Computed values

LAK on r2SCAN geometries run on amorphous In-Ga-Zn oxide (In:Ga:Zn = 1:2:1), O atom (bonded to 1 In and 2 Ga; 2.72 Å from the defect) at an O vacancy holding one H (charge +1; as H on metal; the missing O was bonded to 1 In and 2 Ga; nearest metals Ga at 1.9 Å, In at 2.0 Å, Ga at 2.9 Å, In at 3.1 Å and Zn at 3.3 Å) (remark: such values missed their lab check; a learned potential made the glass; includes a lasting rearrangement of the glass) finished: ¹⁷O quadrupolar coupling constant C_Q = 4.54 MHz
r2SCAN ΔSCF on r2SCAN+rVV10 geometries run on α-cristobalite SiO2(101) with 4.9 single silanols per nm², Hf atom (in C6H20GeHfN3O3; bonded to 3 N and O, and to O of the surface) of the adsorbed product of the step Ge-O-H* + Hf(NMe2)4 → Ge-O-Hf(NMe2)3* + HNMe2 (earlier: GeCl4 binds at O-H and loses Cl as HCl, then H2O replaces the grafted group's Cl with OH, releasing HCl (three times)), coverage 0.61 per nm² (remark: not checked against measurements; the product may have lower forms; less sure for a transition metal in a compound) finished: shift of the Hf 4f7/2 core-electron binding energy (CEBE) from that of Hf bonded to 4 N in an isolated Hf(NMe2)4 molecule = 0.62 eV, initial-state part of the Hf 4f7/2 shift (relative to Hf bonded to 4 N in gaseous Hf(NMe2)4) = 1.07 eV, final-state (screening) part of the Hf 4f7/2 shift (relative to Hf bonded to 4 N in gaseous Hf(NMe2)4) = -0.45 eV
ωB97X-D3(BJ) run on gaseous Ru(Me-amd)2(CO)⁺, doublet, cation of: carbonylbis(N,N'-dimethylacetamidinato)ruthenium finished: charge on the Ru atom from Hirshfeld population analysis (HPA) = 0.60 e, Hirshfeld charge on each N,N'-dimethylacetamidinato ligand = 0.16 e, sum of Hirshfeld atomic charges over the CO ligand = 0.08 e, Hirshfeld atomic spin population of ruthenium = 0.54, Hirshfeld spin population on each N,N'-dimethylacetamidinato ligand = 0.22, spin population (Hirshfeld) of coordinated CO = 0.03
HSE06 on r2SCAN geometries run on a-InGaZnO4 at a low density of 5.24 g/cm³, O atom (bonded to 1 In and 2 Ga at 1.82 to 2.15 Å), quenched, defect-free, sample ID 6 (remark: such values missed their lab check; a learned potential made the glass) finished: ¹⁷O quadrupolar coupling constant C_Q = 5.78 MHz